InS (indium monosulfide) (space group P6_3/mmc)
functional: optB86b-vdW
ρ: 4.58 g/cm3
energy above the lowest-energy combination of other phases: 19 meV atom⁻¹
measured: InS (orthorhombic, Pnnm): density = 5.2 g/cm³ (298 K)

Sc4Ni3Rh (space group Pmmm), (112) surface, no spin
functional: r2SCAN
vacuum work function: 3.73 eV

Li3Cr2VO6 (space group C2/m)
functional: r2SCAN
shear modulus of elasticity: 86 GPa
Young's modulus: 213 GPa

intermetallic CaNi2Hg (space group Pmma)
functional: r2SCAN
volume: 17.6 Å³ per atom